Calculated properties

Within PBE, RbNaFe2O4 (Pc) is found to have a magnetic moment per atom of 0.00 Bohr magnetons per atom.
NiAs-type CoSe (P63/mmc) was studied in r2SCAN, where its magnetic moment per atom equals 0.71 Bohr magnetons per atom.
Within r2SCAN, Ca4PtAu2Pb (P4/mmm) is found to have a magnetic moment per atom of 0.00 Bohr magnetons per atom.
tetragonal BaRu₄Si₂B₂ (P4̄) was studied in PBE, where its magnetic moment per atom equals 0.00 Bohr magnetons per atom.
Within PBE, orthorhombic BaEu₂Au₂As₂ (Immm) is found to have a magnetic moment per atom of 1.97 Bohr magnetons per atom.
Within r²SCAN+rVV10, orthorhombic MgFe₂O₄ (magnesium ferrite) (Imma) is found to have a magnetic moment per atom of 0.00 Bohr magnetons per atom. Measurements on MgFe2O4 (spinel, Fd-3m) find a saturation moment per atom of 0.157 μB (0 K).
Within r2SCAN, Y4AsP2 (I4/mmm) is found to have a magnetic moment per atom of 0.00 Bohr magnetons per atom.
Within r²SCAN+U, orthorhombic FeSnO₃(OH) (Pmc2₁) is found to have a magnetic moment per atom of 0.00 Bohr magnetons per atom.
Within r2SCAN, Zn2MnS3 (I-4m2) is found to have a magnetic moment per atom of 0.00 Bohr magnetons per atom.
A-type lanthanum oxide was studied in PBE, where its magnetic moment per atom equals 0.00 Bohr magnetons per atom.
Within r²SCAN+U, tetragonal K₂MnF₅ (potassium pentafluoromanganate(III)) (P4/mmm) is found to have a magnetic moment per atom of 0.00 Bohr magnetons per atom.
monoclinic Ni₉RhIr₂ (C2/m) was studied in r2SCAN, where its magnetic moment per atom equals 0.79 Bohr magnetons per atom.
Rb3AlO3 (C2/m) was studied in PBE, where its magnetic moment per atom equals 0.00 Bohr magnetons per atom.
Within r2SCAN, hexagonal antiperovskite Ba₃SbN is found to have a magnetic moment per atom of 0.00 Bohr magnetons per atom.
monoclinic La₂Be₂O₅ (lanthanum beryllate) (C2/c) was studied in r2SCAN, where its magnetic moment per atom equals 0.00 Bohr magnetons per atom.
Within PBE, cubic TaReSb (F4̄3m) is found to have a magnetic moment per atom of 0.00 Bohr magnetons per atom.
CuCl2 (Cc) was studied in r2SCAN, where its magnetic moment per atom equals 0.00 Bohr magnetons per atom.
Within PBE, rock-salt strontium polonide is found to have a magnetic moment per atom of 0.00 Bohr magnetons per atom.
cubic MgCrO₄ (magnesium chromate) (F4̄3m) was studied in PBE, where its magnetic moment per atom equals 0.00 Bohr magnetons per atom.
GdRe2Si2 (I4/mmm) was studied in r2SCAN, where its magnetic moment per atom equals 1.44 Bohr magnetons per atom.
orthorhombic SrP₂N₄ (Ima2) was studied in r2SCAN, where its magnetic moment per atom equals 0.00 Bohr magnetons per atom.
orthorhombic CsLiAu₂ (Pmmn) was studied in r2SCAN, where its magnetic moment per atom equals 0.00 Bohr magnetons per atom.
Within r2SCAN, K3UO2F5 (I41/a) is found to have a magnetic moment per atom of 0.00 Bohr magnetons per atom.
rhombohedral Fe₄Co₃Ga (R3̄m) was studied in r2SCAN, where its magnetic moment per atom equals 1.95 Bohr magnetons per atom.
orthorhombic Ba(OH)I (barium hydroxide iodide) (Pnma) was studied in r²SCAN+rVV10, where its magnetic moment per atom equals 0.00 Bohr magnetons per atom.
tetragonal MnPb₈O (P4/nmm) was studied in r2SCAN, where its magnetic moment per atom equals 0.00 Bohr magnetons per atom.
Within r2SCAN, cubic ThMgAg₂ (Fm3̄m) is found to have a magnetic moment per atom of 0.00 Bohr magnetons per atom.
Within PBE, orthorhombic TiOSe (Pmmn) is found to have a magnetic moment per atom of 0.00 Bohr magnetons per atom.
Within r2SCAN, monoclinic Cl₂·2H₂O (P2₁/c) is found to have a magnetic moment per atom of 0.00 Bohr magnetons per atom.
Within r2SCAN, orthorhombic NaAg₃O₂ (Ibam) is found to have a magnetic moment per atom of 0.00 Bohr magnetons per atom.
NiTa3S6 (P6322) was studied in r²SCANh, where its magnetic moment per atom equals 0.13 Bohr magnetons per atom.
orthorhombic LiCaBi (Pnma) was studied in r2SCAN, where its magnetic moment per atom equals 0.00 Bohr magnetons per atom.